Relaxed structures from a DFT study of these cases:
- the reaction Hf(CH3COO)* + F* + CH3COOH(g) → Hf(CH3COO)2* + HF(g) at a top Hf atom (originally bonded to 6 F; already out on the surface, 6.3 Å from its lattice site) on fluorinated monoclinic HfO2(-111), with 18.3 F per nm²
- the reaction Hf(CH3COO)2* + 2 F* → Hf vacancy + HfF2(CH3COO)2(g) at a top Hf atom (originally bonded to 6 F; already out on the surface, 6.3 Å from its lattice site) on fluorinated monoclinic HfO2(-111), with 18.3 F per nm²
- the reaction Hf* + 4 F* → Hf vacancy + HfF4(g) at a top Hf atom (originally bonded to 6 F; already out on the surface, 6.3 Å from its lattice site) on fluorinated monoclinic HfO2(-111), with 18.3 F per nm²
- the reaction Hf* + 4 F* + 2 CH3COOH(g) → Hf vacancy + HfF2(CH3COO)2(g) + 2 HF(g) at a top Hf atom (originally bonded to 6 F; already out on the surface, 6.3 Å from its lattice site) on fluorinated monoclinic HfO2(-111), with 18.3 F per nm²
- a top Hf atom (originally bonded to 6 F; already out on the surface, 6.3 Å from its lattice site) carrying 1 CH3COO (the surface has 1 F fewer) on fluorinated monoclinic HfO2(-111), with 18.3 F per nm²
- a top Hf atom (originally bonded to 6 F; already out on the surface, 6.3 Å from its lattice site) carrying 2 CH3COO (the surface has 2 F fewer) on fluorinated monoclinic HfO2(-111), with 18.3 F per nm²

They can include metastable forms and reference structures, such as a clean host or a free molecule. Learned potentials proposed many of the starting structures, and made any amorphous part.

A slab (C4F46H6Hf36O52), relaxed in r2SCAN+rVV10 with the first 48 atoms held:
144
Lattice="11.8704 0 0 -4.9449 11.0328 0 0 0 30" pbc="T T F"
F 9.338 1.95 6.002
F 3.736 5.632 6
F -1.868 9.308 6
F 6.496 1.331 6.55
F 0.893 5.012 6.549
F 7.156 8.689 6.55
F 2.478 2.904 6.79
F 8.741 6.584 6.793
F 3.136 10.257 6.793
F -0.059 2.375 6.91
F 6.208 6.051 6.912
F 0.603 9.726 6.913
F 7.902 3.656 7.112
F 2.297 7.333 7.113
F -3.308 11.009 7.113
F 10.588 0.273 7.436
F 4.982 3.952 7.436
F -0.624 7.63 7.437
O 4.238 0.622 7.831
Hf 9.644 2.478 7.787
O -1.368 4.301 7.831
Hf 4.039 6.155 7.787
O 4.898 7.978 7.832
Hf -1.566 9.832 7.787
Hf 6.326 0.195 8.047
Hf 0.721 3.875 8.045
Hf 6.986 7.552 8.046
Hf 3.796 2.488 8.232
Hf -1.809 6.166 8.234
Hf 4.457 9.844 8.233
F 8.348 0.873 8.5
F 2.743 4.551 8.499
F -2.862 8.229 8.502
Hf 0.484 0.349 8.714
Hf 6.749 4.027 8.713
Hf 1.143 7.705 8.713
F 1.806 2.053 8.871
O 5.873 2.157 8.941
F 8.072 5.729 8.873
O 0.267 5.835 8.941
F 2.467 9.407 8.875
O 6.533 9.512 8.942
O -0.677 2.062 9.205
O 5.588 5.74 9.205
O -0.017 9.419 9.206
O 8.494 3.226 9.455
O 2.889 6.904 9.455
O -2.716 10.583 9.456
O 3.793 2.91 10.194
O -1.803 6.552 10.174
O 4.479 10.298 10.16
O 6.6 0.235 10.505
O 1 3.847 10.516
O 7.275 7.533 10.488
O 0.217 0.264 10.8
O 6.483 3.936 10.8
O 0.867 7.61 10.815
Hf 5.466 2.002 11.127
Hf -0.074 5.651 11.11
Hf 6.154 9.316 11.081
O 4.873 7.768 11.193
O 4.201 0.421 11.259
Hf -0.274 2.299 11.254
O -1.381 4.083 11.328
Hf 5.967 5.988 11.312
Hf 0.369 9.676 11.309
Hf 8.537 3.487 11.45
Hf 2.927 7.151 11.523
O -1.582 9.033 11.541
Hf -2.677 10.829 11.498
O 9.648 1.703 11.563
O 4.043 5.356 11.568
Hf 8.348 0.125 11.709
Hf -2.856 7.463 11.72
Hf 2.755 3.797 11.827
O 2.408 9.234 11.961
O 1.745 1.816 12.085
O 8.015 5.483 12.062
O 1.667 5.59 12.305
O -3.978 9.266 12.301
O 7.277 1.963 12.351
O -1.165 6.54 12.62
O 5.094 10.196 12.612
O 4.45 2.854 12.694
F -0.229 2.507 13.329
O 5.985 6.345 13.371
O 0.44 9.989 13.359
O 3.424 7.567 13.535
F 8.854 3.675 13.612
O -2.264 10.962 13.597
O -3.226 7.334 13.828
O 3.065 11.028 13.852
O 2.309 3.603 13.957
F 0.845 7.429 13.976
Hf 2.174 9.121 14.084
O 0.187 0.026 14.224
Hf 1.485 1.601 14.191
Hf 7.615 5.446 14.164
F -0.086 4.957 14.299
O 6.494 3.735 14.352
F 5.61 1.294 14.539
F 6.158 8.71 14.55
Hf -3.543 9.322 14.541
Hf 5.171 10.696 14.549
Hf 7.663 2.016 14.576
Hf -1.187 6.855 14.583
Hf 4.505 3.375 14.717
O 9.687 1.587 14.887
Hf 1.797 5.474 14.933
O 3.94 5.26 14.953
O -1.491 8.799 14.97
Hf 4.777 7.082 15.066
Hf -0.689 10.654 15.072
F 3.307 1.719 15.263
F 9.346 5.57 15.405
F 3.898 9.263 15.401
F 1.093 9.594 15.726
F 0.355 2.217 15.829
F 6.595 6.111 15.762
F 2.608 7.182 15.796
F -2.852 10.802 15.898
F 8.462 3.288 16.085
F 0.14 6.514 16.085
F 7.957 8.486 16.231
O 7.308 1.004 16.385
F 5.069 3.089 16.537
F 1.808 4.438 16.499
O 5.752 10.927 16.636
Hf 10.305 2.327 16.712
F 4.442 0.02 16.927
F 4.938 7.533 16.923
F -1.119 4.052 17.314
C 7.628 1.166 17.607
C 11.284 0.036 17.782
O 8.788 1.556 17.945
O -0.489 1.214 18.219
H -3.982 9.755 18.23
H 6.301 9.005 18.258
H 5.777 1.546 18.493
C 6.847 9.905 18.528
H 1.293 10.905 18.516
C 6.627 0.88 18.656
H 7.054 1.015 19.645
H 6.817 10.115 19.595

A slab (C4F46H6Hf36O52), relaxed in r2SCAN+rVV10 with the first 48 atoms held:
144
Lattice="11.8704 0 0 -4.9449 11.0328 0 0 0 30" pbc="T T F"
F 9.338 1.95 6.002
F 3.736 5.632 6
F -1.868 9.308 6
F 6.496 1.331 6.55
F 0.893 5.012 6.549
F 7.156 8.689 6.55
F 2.478 2.904 6.79
F 8.741 6.584 6.793
F 3.136 10.257 6.793
F -0.059 2.375 6.91
F 6.208 6.051 6.912
F 0.603 9.726 6.913
F 7.902 3.656 7.112
F 2.297 7.333 7.113
F -3.308 11.009 7.113
F 10.588 0.273 7.436
F 4.982 3.952 7.436
F -0.624 7.63 7.437
O 4.238 0.622 7.831
Hf 9.644 2.478 7.787
O -1.368 4.301 7.831
Hf 4.039 6.155 7.787
O 4.898 7.978 7.832
Hf -1.566 9.832 7.787
Hf 6.326 0.195 8.047
Hf 0.721 3.875 8.045
Hf 6.986 7.552 8.046
Hf 3.796 2.488 8.232
Hf -1.809 6.166 8.234
Hf 4.457 9.844 8.233
F 8.348 0.873 8.5
F 2.743 4.551 8.499
F -2.862 8.229 8.502
Hf 0.484 0.349 8.714
Hf 6.749 4.027 8.713
Hf 1.143 7.705 8.713
F 1.806 2.053 8.871
O 5.873 2.157 8.941
F 8.072 5.729 8.873
O 0.267 5.835 8.941
F 2.467 9.407 8.875
O 6.533 9.512 8.942
O -0.677 2.062 9.205
O 5.588 5.74 9.205
O -0.017 9.419 9.206
O 8.494 3.226 9.455
O 2.889 6.904 9.455
O -2.716 10.583 9.456
O 3.789 2.912 10.193
O -1.793 6.564 10.172
O 4.479 10.294 10.17
O 6.586 0.216 10.471
O 1.004 3.85 10.511
O 7.274 7.561 10.484
O 0.212 0.254 10.807
O 6.481 3.938 10.811
O 0.868 7.615 10.814
Hf 5.467 1.996 11.103
Hf -0.075 5.642 11.108
Hf 6.149 9.325 11.1
O 4.866 7.774 11.188
O 4.194 0.429 11.279
Hf -0.267 2.296 11.257
O -1.37 4.076 11.326
Hf 5.965 5.991 11.27
Hf 0.362 9.687 11.302
Hf 8.549 3.483 11.505
O 4.033 5.359 11.535
Hf 2.912 7.135 11.489
O -1.579 9.044 11.545
Hf -2.682 10.846 11.516
O 9.648 1.686 11.576
Hf 8.355 0.114 11.712
Hf -2.847 7.471 11.712
Hf 2.757 3.787 11.831
O 8.022 5.528 11.995
O 2.391 9.252 11.969
O 1.749 1.826 12.063
O 7.221 1.901 12.291
O 1.668 5.586 12.297
O -3.97 9.265 12.335
O -1.161 6.538 12.623
O 4.474 2.871 12.717
O 5.091 10.185 12.659
F -0.259 2.435 13.344
O 5.971 6.291 13.331
O 0.432 10.02 13.38
O 3.407 7.576 13.474
O 8.719 3.637 13.607
O -2.285 10.924 13.645
O -3.216 7.307 13.837
O 8.034 0.025 13.918
O 2.315 3.583 13.969
F 0.848 7.43 14.014
Hf 7.695 5.365 14.063
Hf 2.155 9.147 14.067
Hf 1.451 1.614 14.256
F -0.068 4.935 14.266
O -4.746 11.011 14.298
Hf 7.684 2.098 14.445
O 6.427 3.785 14.507
F 6.19 8.664 14.494
Hf -3.519 9.295 14.535
Hf -1.187 6.796 14.592
Hf 5.203 10.679 14.638
F 5.646 1.325 14.678
Hf 4.479 3.338 14.736
O 3.936 5.25 14.83
Hf 4.758 7.047 14.836
F 9.722 1.584 14.914
Hf 1.789 5.427 14.961
O -1.474 8.74 14.993
Hf -0.692 10.622 15.129
F 3.33 1.674 15.3
F 3.907 9.168 15.33
F 9.338 5.488 15.408
F 6.719 6.246 15.697
F 1.132 9.618 15.743
F 2.647 7.131 15.77
F 0.68 2.179 15.904
F -2.771 10.627 15.984
F 0.143 6.426 16.102
F 7.889 8.355 16.286
F 7.631 2.062 16.363
F 1.947 4.467 16.563
O 5.753 10.427 16.616
O 4.91 3.463 16.763
F 4.992 7.482 16.836
F 4.549 0.102 16.943
C 5.565 3.926 17.754
O 5.947 5.124 17.804
C 6.283 10.301 17.773
Hf 6.792 7.091 17.857
H 0.414 1.067 17.999
F 8.573 6.45 17.964
O 6.572 9.187 18.271
C 11.508 0.514 18.535
H 10.622 1.151 18.532
H 6.911 2.649 18.704
H 5.231 2.135 18.86
C 5.889 3 18.872
H -0.043 0.29 19.548
F 6.364 7.008 19.692
H 5.863 3.529 19.822

A slab (C4F46H6Hf36O52), relaxed in r2SCAN+rVV10 with the first 48 atoms held:
144
Lattice="11.8704 0 0 -4.9449 11.0328 0 0 0 30" pbc="T T F"
F 9.338 1.95 6.002
F 3.736 5.632 6
F -1.868 9.308 6
F 6.496 1.331 6.55
F 0.893 5.012 6.549
F 7.156 8.689 6.55
F 2.478 2.904 6.79
F 8.741 6.584 6.793
F 3.136 10.257 6.793
F -0.059 2.375 6.91
F 6.208 6.051 6.912
F 0.603 9.726 6.913
F 7.902 3.656 7.112
F 2.297 7.333 7.113
F -3.308 11.009 7.113
F 10.588 0.273 7.436
F 4.982 3.952 7.436
F -0.624 7.63 7.437
O 4.238 0.622 7.831
Hf 9.644 2.478 7.787
O -1.368 4.301 7.831
Hf 4.039 6.155 7.787
O 4.898 7.978 7.832
Hf -1.566 9.832 7.787
Hf 6.326 0.195 8.047
Hf 0.721 3.875 8.045
Hf 6.986 7.552 8.046
Hf 3.796 2.488 8.232
Hf -1.809 6.166 8.234
Hf 4.457 9.844 8.233
F 8.348 0.873 8.5
F 2.743 4.551 8.499
F -2.862 8.229 8.502
Hf 0.484 0.349 8.714
Hf 6.749 4.027 8.713
Hf 1.143 7.705 8.713
F 1.806 2.053 8.871
O 5.873 2.157 8.941
F 8.072 5.729 8.873
O 0.267 5.835 8.941
F 2.467 9.407 8.875
O 6.533 9.512 8.942
O -0.677 2.062 9.205
O 5.588 5.74 9.205
O -0.017 9.419 9.206
O 8.494 3.226 9.455
O 2.889 6.904 9.455
O -2.716 10.583 9.456
O 3.792 2.916 10.19
O -1.804 6.568 10.174
O 4.478 10.296 10.168
O 6.598 0.207 10.48
O 0.99 3.837 10.493
O 7.273 7.552 10.483
O 0.215 0.261 10.811
O 6.49 3.944 10.813
O 0.865 7.625 10.808
Hf 5.477 1.99 11.093
Hf -0.086 5.644 11.098
Hf 6.145 9.322 11.103
O 4.871 7.761 11.201
O 4.202 0.429 11.276
Hf -0.268 2.296 11.26
O -1.377 4.079 11.328
Hf 5.966 5.992 11.284
Hf 0.368 9.679 11.298
Hf 8.545 3.49 11.513
Hf 2.91 7.131 11.492
O -1.578 9.039 11.529
Hf -2.681 10.843 11.503
O 9.65 1.689 11.597
O 4.045 5.355 11.559
Hf 8.37 0.104 11.722
Hf -2.853 7.476 11.72
Hf 2.742 3.8 11.814
O 8.01 5.547 12.03
O 2.411 9.23 11.984
O 1.764 1.837 12.075
O 1.659 5.589 12.222
O 7.225 1.905 12.299
O -3.981 9.254 12.323
O -1.168 6.541 12.634
O 4.493 2.89 12.691
O 5.081 10.147 12.65
F -0.228 2.497 13.341
O 5.964 6.279 13.392
O 0.449 9.986 13.37
O 3.404 7.505 13.509
O 8.701 3.662 13.613
O -2.277 10.864 13.575
O 8.046 0.014 13.934
O -3.212 7.339 13.889
O 2.351 3.659 13.982
F 0.849 7.435 14.035
Hf 7.71 5.385 14.108
Hf 2.183 9.119 14.075
Hf 1.455 1.61 14.248
O 0.188 0.018 14.251
F -0.02 4.977 14.303
Hf 7.693 2.1 14.454
Hf -3.509 9.355 14.53
F 5.69 1.309 14.62
O 6.447 3.806 14.606
Hf -1.168 6.831 14.598
F 6.227 8.679 14.572
Hf 4.496 3.369 14.666
Hf 5.191 10.72 14.657
F 9.728 1.641 14.858
Hf 4.779 7.062 14.89
O -1.483 8.777 15.049
F 3.394 1.659 15.082
O 3.974 5.253 15.051
Hf 1.803 5.415 15.113
Hf -0.659 10.644 15.07
F 3.951 9.12 15.33
F 9.379 5.508 15.425
F 1.169 9.667 15.731
F 6.771 6.258 15.802
F 2.613 7.175 15.815
F -2.758 10.862 15.833
F 0.735 2.267 15.882
F 0.131 6.454 16.15
F 7.625 2.001 16.369
O 7.876 8.776 16.499
F 5.597 10.584 16.536
O 4.732 2.896 16.711
F 1.926 4.494 16.729
F 4.474 0.009 16.935
F 4.957 7.264 16.977
H 0.764 0.257 17.67
C 5.397 3.327 17.684
O 5.838 4.518 17.686
C 7.65 9.166 17.695
F 8.337 5.917 18.098
Hf 6.508 6.397 18.093
H -2.687 10.54 18.194
C -3.774 10.468 18.256
O 7.035 8.382 18.474
H 5.188 1.489 18.725
C 5.678 2.449 18.846
H 6.76 2.31 18.898
H -4.106 10.535 19.287
H 5.367 2.953 19.762
F 5.859 6.255 19.856
